Computed values

With r2SCAN on r2SCAN+rVV10 geometries, we obtain for a C atom (in C6H6N; bonded to H and 2 C, and to W of the surface; C-C 1.43 to 1.46 Å, C-surface W 2.49 Å) of the adsorbed product of the step aniline → NHPh* + H* (aniline dissociates at a bond to H) on adsorbate-free W(110) (coverage 0.88 × 10¹⁴ cm⁻²) (remark: the product may have lower forms) a Bader charge on C in the ground state of -0.29 e, an atoms-in-molecules (AIM) charge on C with the core vacancy present and its charge counted of -1.26 e and a ΔN$_{Bader}$ of the adsorbate (core-hole state minus ground state, overestimates charge transfer) of 0.84.
Calculations on a C atom (in CH3; bonded to 3 H, and to Al of the surface) of reacted SiMe3(OH) (split into C2H7OSi (on Al and O) and CH3 (on Al)) on clean α-Al$_2$O$_3$(0001) (coverage 0.73 × 10¹⁴ cm⁻²) with r2SCAN on r2SCAN+rVV10 geometries (remark: other products may be lower) yield a Bader charge on C in the ground state of -0.65 e, an atoms-in-molecules (AIM) charge on C with the core vacancy present and its charge counted of -1.34 e and a ΔN$_{Bader}$ of the adsorbate (core-hole state minus ground state, overestimates charge transfer) of 0.16.
With r2SCAN on r2SCAN+rVV10 geometries, we obtain for a C atom (in C9H24NO3Si, which has no bond to the surface; bonded to 2 H, N and C) of reacted (3-aminopropyl)triethoxysilane (turned into C9H24NO3Si (with H from the slab, with no bond to the surface)) on H/Ru(0001) (1 ML, fcc hollow) (coverage 0.63 × 10¹⁴ cm⁻²) (remark: other products may be lower) a Bader charge on C in the ground state of 0.26 e.
With r2SCAN on r2SCAN+rVV10 geometries, we obtain for a C atom (in C3H7ClSi; bonded to 3 H and C) of reacted Si(nPr)Cl3 (split into C3H7ClSi (on Co) and 2 × Cl (on Co)) on adsorbate-free Co(0001) (coverage 1.19 × 10¹⁴ cm⁻²) (remark: other products may be lower) a Bader charge on C in the ground state of -0.02 e.